Computed values

A surface Si atom (bonded to 4 O, and to O of the adsorbate; 1.5 Å below the adsorbate-free surface's top heavy atom) beside intact adsorbed MeCHO on dried amorphous SiO2, with strained, exposed Si and 1.4 free OH per nm² (coverage 0.69 per nm²) was studied in r²SCAN ΔSCF on r²SCAN+rVV10 geometries (remark: its lab check passed, but had no case like this; one small patch, and a learned potential made the glass; the surface is metastable, as it has a lower form; at best metastable, as a reacted form is lower), where its binding energy Eb of the silicon 2p3/2 level with respect to the vacuum level of the surface without adsorbates (calibrated to one measured line) equals 109.57 eV, its Si 2p3/2 chemical shift referenced to the substrate's own Si 2p3/2 line equals 0.76 eV, its initial-state term of ΔEB(Si 2p3/2) relative to the substrate line equals 0.96 eV and its final-state contribution to the Si 2p3/2 core-level shift relative to the substrate peak equals -0.20 eV.
Within PBEsol ΔSCF on r²SCAN+rVV10 geometries, a Si atom (bonded to F and 3 C) of intact adsorbed SiMe3F on Ru(0001) slab with an ordered (2×2) overlayer of O adatoms in threefold hcp positions (¼ monolayer) (surface coverage 0.99 nm⁻²) (remark: its lab check passed, but had no case like this; the hole is probably overscreened in this small cell) is found to have a BE(Si 2p3/2) relative to the Fermi edge with single-line experimental calibration of 101.45 eV.
A Si atom (in C6H16NSi; bonded to 2 H and N, and to O of the surface) of reacted SiH3(NiPr2) (split into C6H16NSi (on Al and O) and H (on Al)) on bare alpha-Al2O3 (0001) (surface coverage 0.73 nm⁻²) was studied in r²SCAN ΔSCF on r²SCAN+rVV10 geometries (remark: its lab check passed, but had no case like this; other products may be lower), where its binding energy Eb of the silicon 2p3/2 level with respect to the vacuum level of the surface without adsorbates (calibrated to one measured line) equals 107.07 eV.
Within PBEsol ΔSCF on r²SCAN+rVV10 geometries, a surface Si atom (bonded to 3 Si, and to Al of the adsorbate; 0.3 Å below the adsorbate-free surface's top heavy atom) beside intact adsorbed Al(NMe2)3 on bare Si(100), with buckled dimers (p(2×2)) (coverage 0.85 per nm²) (remark: its lab check passed, but had no case like this) is found to have a binding energy Eb of the silicon 2p3/2 level with respect to the vacuum level of the surface without adsorbates (calibrated to one measured line) of 104.11 eV and a Si 2p3/2 chemical shift referenced to the substrate's own Si 2p3/2 line of -0.23 eV.
Within r²SCAN ΔSCF on r²SCAN+rVV10 geometries, a surface Si atom (bonded to 3 N, and to O of the adsorbate; 0.1 Å below the adsorbate-free surface's top heavy atom) beside reacted atomic O (turned into OH (with H from the slab, on Si)) on β-Si3N4(0001) with 6.0 Si-H and 6.0 NH per nm² (surface coverage 0.67 nm⁻²) (remark: its lab check passed, but had no case like this; other products may be lower) is found to have a binding energy Eb of the silicon 2p3/2 level with respect to the vacuum level of the surface without adsorbates (calibrated to one measured line) of 105.84 eV, a Si 2p3/2 chemical shift referenced to the substrate's own Si 2p3/2 line of 0.22 eV, an initial-state term of ΔEB(Si 2p3/2) relative to the substrate line of -0.14 eV and a final-state contribution to the Si 2p3/2 core-level shift relative to the substrate peak of 0.36 eV.
A Si atom (bonded to 2 H and 2 I) of intact adsorbed SiH2I2 on clean RuAl(110) (surface coverage 1.00 nm⁻²) was studied in PBEsol ΔSCF on r²SCAN+rVV10 geometries (remark: its lab check passed, but had no case like this; at best metastable, as a reacted form is lower), where its BE(Si 2p3/2) relative to the Fermi edge with single-line experimental calibration equals 101.08 eV.
Within PBEsol ΔSCF on r²SCAN+rVV10 geometries, a surface Si atom (bonded to 4 Ni and Si, and to N of the adsorbate; 0.1 Å above the adsorbate-free surface's top heavy atom) beside reacted SiH(NMe2)3 (split into C6H18N3Si (on Si) and H (on Ni)) on pristine (010) facet of Pnma NiSi (smallest lattice constant b) (surface coverage 0.89 nm⁻²) (remark: its lab check passed, but had no case like this; the thin slab distorts; the surface is metastable, as it has a lower form; other products may be lower) is found to have a BE(Si 2p3/2) relative to the Fermi edge with single-line experimental calibration of 99.96 eV and a Si 2p3/2 chemical shift referenced to the substrate's own Si 2p3/2 line of 0.20 eV.
Within PBEsol ΔSCF on r²SCAN+rVV10 geometries, a Si atom (in H2ISi; bonded to 2 H and I, and to O of the surface) of reacted SiH2I2 (split into H2ISi (on O and Zr) and I (on Zr)) on pristine monoclinic ZrO2(-111) (surface coverage 0.75 nm⁻²) (remark: its lab check passed, but had no case like this; other products may be lower) is found to have a binding energy Eb of the silicon 2p3/2 level with respect to the vacuum level of the surface without adsorbates (calibrated to one measured line) of 106.78 eV.
Within r²SCAN ΔSCF on r²SCAN+rVV10 geometries, a surface Si atom (bonded to 3 Co and Si, and to N of the adsorbate; level with the adsorbate-free surface's top heavy atom; one of 2 alike) beside intact adsorbed SiMe2(NMe2)2 on adsorbate-free (111) surface of CoSi2 with Si/Co/Si as its top three atomic layers (surface coverage 0.91 nm⁻²) (remark: its lab check passed, but had no case like this) is found to have a BE(Si 2p3/2) relative to the Fermi edge with single-line experimental calibration of 99.34 eV, a Si 2p3/2 chemical shift referenced to the substrate's own Si 2p3/2 line of -0.05 eV, an initial-state term of ΔEB(Si 2p3/2) relative to the substrate line of 0.11 eV and a final-state contribution to the Si 2p3/2 core-level shift relative to the substrate peak of -0.16 eV.
Within PBEsol ΔSCF on r²SCAN+rVV10 geometries, a Si atom (in Cl2HSi; bonded to H and 2 Cl, and to Si of the surface) of reacted SiHCl3 (split into Cl2HSi (on Si and Ti) and Cl (on Ti)) on clean C54 TiSi2(001) surface (surface coverage 0.64 nm⁻²) (remark: its lab check passed, but had no case like this; the thin slab distorts; the surface is metastable, as it has a lower form; other products may be lower) is found to have a BE(Si 2p3/2) relative to the Fermi edge with single-line experimental calibration of 101.60 eV and a Si 2p3/2 chemical shift referenced to the substrate's own Si 2p3/2 line of 2.44 eV.
A surface Si atom (bonded to H, Si and Ge, and to C of the adsorbate; level with the adsorbate-free surface's top heavy atom) beside reacted ZnEt2 (split into C2H5Zn (on Ge) and C2H5 (on Si)) on Si0.5Ge0.5(100)-(2×1), with one H on each dimer atom (coverage 0.82 per nm²) was studied in PBEsol ΔSCF on r²SCAN+rVV10 geometries (remark: its lab check passed, but had no case like this; one random arrangement of the alloy; other products may be lower), where its binding energy Eb of the silicon 2p3/2 level with respect to the vacuum level of the surface without adsorbates (calibrated to one measured line) equals 104.33 eV and its Si 2p3/2 chemical shift referenced to the substrate's own Si 2p3/2 line equals 0.25 eV.
A Si atom (in Cl5Si2; bonded to 3 Cl and Si) of the adsorbed product of the step O-H* + Si2Cl6 → O-Si(SiCl3)Cl2* + HCl (SiCl3 = trichlorosilyl) on hydroxylated m-HfO2(-111) with terminal and bridging OH coverages of 2.3 and 2.3 nm⁻² (surface coverage 0.76 nm⁻²) was studied in PBEsol ΔSCF on r²SCAN+rVV10 geometries (remark: its lab check passed, but had no case like this; the product may have lower forms), where its binding energy Eb of the silicon 2p3/2 level with respect to the vacuum level of the surface without adsorbates (calibrated to one measured line) equals 106.69 eV.
A Si atom (in C3H9Si; bonded to 3 C, and to 3 Mo of the surface) of the adsorbed product of the step SiMe3(NMe2) → SiMe3* + NMe2* on clean Mo(110) surface (surface coverage 0.89 nm⁻²) was studied in r²SCAN ΔSCF on r²SCAN+rVV10 geometries (remark: its lab check passed, but had no case like this; the product may have lower forms), where its BE(Si 2p3/2) relative to the Fermi edge with single-line experimental calibration equals 99.85 eV.
Within RPBE ΔSCF on r²SCAN+rVV10 geometries, a Si atom (bonded to 2 H and 2 I) of intact adsorbed SiH2I2 on bare Ir(111) (coverage 0.98 per nm²) (remark: its lab check passed, but had no case like this; at best metastable, as a reacted form is lower) is found to have a BE(Si 2p3/2) relative to the Fermi edge with single-line experimental calibration of 100.89 eV.